Calculated properties

[optB86b-vdW] Al₅Cu (Cmcm): formation energy = -0.03 eV per atom
[r2SCANh] Lu₂Pb₄O₇ (Iba2): formation energy = -2.20 eV per atom
[r2SCAN] Pt₃RhSc₄ (Im3̄m): formation energy = -1.24 eV per atom
[r2SCAN] NaPtHg (F-43m): formation energy = -0.07 eV per atom
[r2SCAN+U] Cu₅Cs₃O₄ (C2/m): formation energy = -0.91 eV per atom
[r2SCAN+rVV10] Er₃AsSeS (Imm2): formation energy = -2.07 eV per atom
[HSE06] Zr₂N₂Te (P3̄m1): formation energy = -1.57 eV per atom
[r2SCAN] Li2PtH4 (I4/mmm): formation energy = -0.48 eV per atom